Simulation summary

Crystal, Space group, Case, Method, Remark, Result
orthorhombic YF3, Pnma, "Br on F's site, on the 4c site with 3 Y + 8 F neighbours at a mean 2.63 Å", HSE06, a charge may not be stable; the host's gap may be too narrow, double donor level (2+/1+) above E_v 2.46 eV; double donor level (2+/1+) below E_c 7.77 eV; donor level (1+/0) above E_v 2.62 eV; donor level (1+/0) below E_c 7.61 eV
InGaZnO4, P2/m, "N on O's site next to a vacancy of Zn, with its cations ordered, on the O site with 2 Ga + 2 Zn neighbours at a mean 1.99 Å, net spin 1 μB at charge +2 and 2 μB at charge +1, in a metastable form at charge +2", HISS, the same atoms are lower as another defect; this method missed its lab check, double donor level (2+/1+) above E_v 1.76 eV; double donor level (2+/1+) below E_c 2.28 eV
β-gallium oxide, #12, "Zr atom occupying a Ga lattice site next to a missing Ga atom, on Ga bonded to 4 O at 1.84 Å on average and Ga bonded to 4 O at 1.84 Å on average, magnetization 2 μB per cell at charge 0 and 1 μB per cell at charge -1", DD-r2SCAN, it has rearranged away from the named sites; one charge is never the lowest (negative U), acceptor level (0/1-) above E_v 2.74 eV; acceptor level (0/1-) below E_c 2.80 eV
low quartz (silica), -, "missing O atom next to H in an interstitial position, total magnetization (μB): 1 for q = 0, 0 for q = -1, metastable minimum for q = 0", HISS, one charge is never the lowest (negative U); this method missed its lab check, acceptor level (0/1-) above E_v 5.94 eV; acceptor level (0/1-) below E_c 3.04 eV